polycrystalline C54 TiSi2 interconnect line with a 1 nm nonconducting liner, trench twice as deep as wide, 295 K, diffuse walls, no grain boundaries
functional: LAK + a Boltzmann-Landauer line model
remark: not checked against measurements; some of the line model's inputs missed their lab checks
resistance per length, 12 nm wide trench: 824 Ω/μm

polycrystalline L12 Al3Sc interconnect line with a 1 nm nonconducting liner, trench twice as deep as wide, 295 K, diffuse walls, no grain boundaries
functional: PBEsol + a Boltzmann-Landauer line model
remark: not checked against measurements; some of the line model's inputs missed their lab checks
resistance per length, 12 nm wide trench: 658 Ω/μm

polycrystalline face-centred cubic Al wire with a 1-nm nonconductive liner, trench twice as deep as wide, 295 K, diffuse walls, grain length three times the conductor's width
functional: r²SCAN + a Boltzmann-Landauer line model
remark: not checked against measurements; some of the line model's inputs missed their lab checks
resistance per length, 12 nm wide trench: 310 Ω/μm